compound; space group; case; method; remark; maximum local spin moment [μ_B]
ordered CaSe0.5Te0.5; P4/mmm, No. 123; As-on-Se substitution (As_Se), doped with 25% arsenic; r2SCAN+D3(BJ)-ATM; doubtful: differences from other cells or methods may come from unequal k-meshes, smearings or other settings; 0.513
Li2CoGeS4; Pc; -; GGA-PBEsol; -; 2.117
SrMn2Sb2; P-3m1, No. 164; -; r2SCAN+rVV10; -; 4.261
PrBi2O4Br; P4/mmm; neutral O interstitial, 32-atom cell; HSEsol; -; 1.804
MgMn2F6 (0001); R-3, No. 148; thickness t = 15.2 Å; GGA-PBEsol; -; 4.325
Cs2CaCl2I2; I4/mmm, No. 139; S-on-Cl substitution (S_Cl), 1/10 substitution; HSE06; doubtful; 0.722
Hf3VS2Se6; Cm, No. 8; -; HSE06+D3(BJ); -; 1.180
LaSmN2; P4/mmm, No. 123; -; HISS; doubtful: the run may have ended in a false, metastable or unconverged electronic or spin state; 5.202
PuO2; Fm-3m; -; GGA-PBEsol; -; 3.689
scheelite-type PrAsO4; -; -; HISS; -; 1.911
Rb4Au2SbBi; Amm2, No. 38; neutral Sb vacancy (V_Sb), 32-site supercell; B1WC; -; 0.026
YbNiC2; Amm2; (010) surface, 4.5 Å film; mBEEF; "4f levels left out; 4f moments left out"; 0.000
WMo2VTe8; P-6m2, No. 187; -; B1WC; -; 1.185
Fe3Pt4Ni2 (100); C2/m, No. 12; thickness t = 15.7 Å; GGA-PBEsol; doubtful: the result may have an error that comes from the set-up or the analysis; 3.082
Ce2O2S; P-3m1; (11-20) surface, 5.9 Å film; HSE06; -; 0.909
SrCuMnSe3; P21/m; (010) surface, 3.9 Å film; HISS; -; 4.227